Simulation summary

formula	symmetry	method	E_onset (direct absorption, α = 1/μm) [eV]	calculated offset of the absorption onset above the band gap [eV]	E_onset (direct absorption, α = 10/μm) [eV]	589 nm absorption coefficient due to k-conserving transitions [per μm]	ideal solar conversion efficiency of a 0.5 micron thick PV cell without phonon-assisted absorption [%]
CsKCdH₄	Cmcm	r2SCAN shifted to the HSE06 gap	4.39	0.65	5.13	0.00	0.0
KHgAsO₄	I4̄	r2SCAN shifted to the HSE06 gap	3.71	0.26	4.28	0.00	0.5
C₁₄H₈N₆S₂	P1̄	r2SCAN+rVV10 shifted to the HSE06 gap	3.54	0.06	3.71	0.00	1.1
Cs₂SnOS₂	C2/m	r2SCAN+rVV10 shifted to the HSE06 gap	3.72	0.22	4.38	0.00	0.5